Computed values

harmonic transition-state theory on rev-vdW-DF2 run on the reaction Si2H6* → SiH3SiH2* + H* on Mo(110) precovered with 8.0 O per nm², 1.12 nm² cell (remark: this method missed its lab check on clean surfaces' barriers; the layer rearranges into a higher form than its reference, and a lower one may exist; an adsorbate has partly split; an adsorbed state may be short-lived; it may split as it lands) finished: lg(k_fwd/s⁻¹) at 200 °C = 12.6, lg(k_fwd/s⁻¹) at 300 °C = 12.7, lg(k_fwd/s⁻¹) at 400 °C = 12.7
harmonic transition-state theory on rev-vdW-DF2 run on the reaction CCHCHCHCC* → CCHCHCHC* + C* on Rh(211) (remark: this method missed its lab check on barriers) finished: lg(k_fwd/s⁻¹) at 200 °C = 0.7, lg(k_fwd/s⁻¹) at 300 °C = 2.9, lg(k_fwd/s⁻¹) at 400 °C = 4.5, log10 of the site-normalized backward rate constant in s⁻¹ at unit coverages, 300 °C = -3.3